Task: estimate the r²SCAN result for orthorhombic GePdTi (space group Pnma) (ε_[001] = +1%, uniaxial).
Answer: ΔE vs. the undeformed cell 0.995 meV atom⁻¹ and uniaxial stress σ (positive in tension) 2.090 GPa

Q: What does PBEsol give for cubic La2Zr2O7 (lanthanum zirconate) (space group Fd-3m) (+1.2% (111) biaxial strain)?
A: The ΔE vs. the undeformed cell is 3.914 meV atom⁻¹ and the average in-plane stress (tensile positive) is 3.646 GPa.